Computed values

r²SCAN predicts that Sc2Ru5SiB2 (space group P4/mbm) has a states at the Fermi level per eV per atom of its element (Sc 3d) of 0.41, a states at the Fermi level per eV per atom of its element (Ru 4d) of 1.13, a states at the Fermi level per eV per atom of its element (Si 3p) of 0.17 and a states at the Fermi level per eV per atom of its element (B 2p) of 0.15. r2SCAN+rVV10 predicts that C₇NBrF₄ (space group Pna2₁, no. 33) has a mean Bader basin volume (C) of 8.7 Å³, a mean Bader basin volume (N) of 21.2 Å³, a mean Bader basin volume (Br) of 32.4 Å³ and a mean Bader basin volume (F) of 15.2 Å³. r²SCAN gives Y₂Au₄Ga₃Ge (space group P4̄m2, no. 115) a nearest neighbours (Au–Ga) of 2.46 Å, a nearest neighbours (Au–Ge) of 2.62 Å and a nearest neighbours (Y–Ga) of 3.22 Å. HSE gives KAlF₄ (space group P2₁/m, no. 11) a calculated band gap of 9.42 eV. r2SCAN shifted to the HSE06 gap with spin–orbit coupling gives SrBiSe₃ (space group C2/m, no. 12) a refractive index at 589 nm (along b) of 1.84, a refractive index at 589 nm (along a) of 3.73 and a refractive index at 589 nm (perpendicular to the ab plane) of 4.24. r²SCAN predicts that ScNi8 (space group I4/mmm) has a mean Bader basin volume (Sc) of 9.1 Å³ and a mean Bader basin volume (Ni) of 11.7 Å³. HSE gives Na₃OsBr₈ (space group C222, no. 21) a calculated band gap of 0.34 eV. r2SCAN shifted to the HSE06 gap predicts that KNa₂AsO₄ (space group Pmn2₁, no. 31) has an onset of direct absorption at 1 per μm of 6.05 eV, a calculated onset above band gap of 0.60 eV, an onset of direct absorption at 10 per μm of 6.46 eV, a direct absorption at 589 nm of 0.00 per μm and an efficiency of an ideal solar cell 0.5 μm thick by direct absorption of 0.0 %. r2SCAN+rVV10 predicts that FrFe₂Te₃ (space group Cmcm, no. 63) has a mean Bader charge (Fr) of 0.79 e, a mean Bader charge (Fe) of 0.63 e and a mean Bader charge (Te) of -0.68 e. r²SCAN gives Sr₃AuGa (space group C2/m, no. 12) a magnetic moment of 0.07 μB per atom. r²SCAN gives AgTe₂F₁₁ (space group Ima2, no. 46) an electron mass (along c) of 2.7 m_e, an electron mass (along b) of 8.6 m_e and an electron mass (along a) of 43 m_e. r2SCAN+rVV10 gives Tl₃AsSe₄ (space group Pnma, no. 62) an electron density of states mass of 2.0 m_e, an effective density of conduction states at 300 K of 7.3e+19 per cm³, a distance to the next conduction band of 0.00 eV, a hole mass of 0.67 m_e, a hole density of states mass of 1.2 m_e and an effective density of valence states at 300 K of 3.1e+19 per cm³.